Simulation summary

Ta-W compound Ta5W4 in I4/mmm by r²SCAN+rVV10 -> shear modulus 76 GPa, elastic modulus 208 GPa
Ta-W-Rh compound Ta6W5Rh in Immm by r²SCAN+rVV10 -> shear modulus 109 GPa, elastic modulus 288 GPa
nickel platinum silicide (Ni3PtSi4) in P2_1/m by r²SCAN -> shear modulus 91 GPa, elastic modulus 234 GPa
barium tungsten oxide (BaWO4) in P2_1/c by r²SCAN+rVV10 -> shear modulus 39 GPa, elastic modulus 100 GPa
fcc Cu by r²SCAN+D4 -> shear modulus 60 GPa, elastic modulus 162 GPa [expt.: shear modulus = 48.3 GPa (fcc), Young's modulus = 124 GPa (bulk)]
silver aluminum tin sulfide (AgAlSnS4) in I-4 by r²SCAN -> shear modulus 17 GPa, elastic modulus 43 GPa
orthorhombic Cu3Ge by r²SCAN+rVV10 -> shear modulus 55 GPa, elastic modulus 148 GPa
barium silver indium oxide (Ba2AgInO4) in P4/mmm by r²SCAN -> shear modulus 27 GPa, elastic modulus 75 GPa
europium gallium germanide (EuGaGe) in P6_3/mmc by r²SCAN -> shear modulus 44 GPa, elastic modulus 104 GPa
C4O2N10 in P2_1/c by r²SCAN+rVV10 -> shear modulus 5 GPa, elastic modulus 13 GPa
Cs2Si2Se5 in C2/c by r²SCAN+rVV10 -> shear modulus 6 GPa, elastic modulus 16 GPa
Zr-Co-Pd compound ZrCo7Pd24 in Pm-3m by r²SCAN -> shear modulus 55 GPa, elastic modulus 150 GPa
PbIF in P4/nmm by r²SCAN+rVV10 -> shear modulus 15 GPa, elastic modulus 37 GPa
NiPdO2 in R-3m by r²SCAN -> shear modulus 67 GPa, elastic modulus 181 GPa
strontium niobium oxide (Sr4Nb2O9) in P6_3/m by r²SCAN -> shear modulus 43 GPa, elastic modulus 113 GPa
cesium silver titanium sulfide (Cs2Ag2TiS4) in P4_2/mcm by r²SCAN -> shear modulus 14 GPa, elastic modulus 35 GPa
La4Ru in I41/amd by GGA-PBEsol -> shear modulus 16 GPa, elastic modulus 43 GPa
Ti6CN2 in P4_2/mnm by r²SCAN -> shear modulus 131 GPa, elastic modulus 324 GPa
Ti8ON4 in R-3m by r²SCAN -> shear modulus 88 GPa, elastic modulus 231 GPa
ReIn15Se16S8 in P1 by r²SCAN+rVV10 -> shear modulus 8 GPa, elastic modulus 22 GPa
lithium strontium phosphide (Li3SrP2) in C2/m by r²SCAN -> shear modulus 34 GPa, elastic modulus 82 GPa
nickel iron sulfide (NiFeS4) in P2_1/c by r²SCAN -> shear modulus 101 GPa, elastic modulus 235 GPa
CaRuB in P4/nmm by r²SCAN+rVV10 -> shear modulus 29 GPa, elastic modulus 72 GPa
WMgSrBaO6 in F-43m by r²SCAN -> shear modulus 87 GPa, elastic modulus 217 GPa
Zr-Tc-Al compound Zr3Tc2Al in P-3m1 by r²SCAN -> shear modulus 67 GPa, elastic modulus 175 GPa
Gd-Al compound Gd3Al in Pm-3m by r²SCAN -> shear modulus 33 GPa, elastic modulus 81 GPa
lanthanum oxide (La2O) in P4/mmm by r²SCAN -> shear modulus 29 GPa, elastic modulus 77 GPa
Sc3SeS3 in I4_132 by r²SCAN -> shear modulus 44 GPa, elastic modulus 110 GPa
lanthanum zinc antimonide (La2ZnSb4) in P-4m2 by r²SCAN+rVV10 -> shear modulus 33 GPa, elastic modulus 84 GPa
rubidium copper tantalum sulfide (Rb2CuTaS4) in Fddd by r²SCAN+rVV10 -> shear modulus 11 GPa, elastic modulus 28 GPa
mercury indium telluride (Hg2In2Te) in R-3m by r²SCAN+rVV10 -> shear modulus 11 GPa, elastic modulus 30 GPa
Co10Ge3O16 in R-3m by r²SCAN+U -> shear modulus 79 GPa, elastic modulus 206 GPa